Computed values

ωB97X-D3(BJ) gives gaseous YOBr (name: bromooxoyttrium) a zero-point energy E_ZP of 0.078 eV. ωB97X-D3(BJ) predicts that gaseous ClO3F (name: fluorotrioxochlorine) has a zero-point energy E_ZP of 0.450 eV, a min. harmonic vib. freq. of 417 cm-1 and a largest harmonic wavenumber of 1375 cm-1. ωB97X-D3(BJ) gives gaseous AlF3(CO) (name: carbonyltrifluoroaluminium) a zero-point energy E_ZP of 0.415 eV, a min. harmonic vib. freq. of 75 cm-1 and a largest harmonic wavenumber of 2340 cm-1. ωB97X-D3(BJ) predicts that gaseous Ru(C2H4)(CO)4 (name: tetracarbonyl(ethylene)ruthenium) has a zero-point energy E_ZP of 2.410 eV.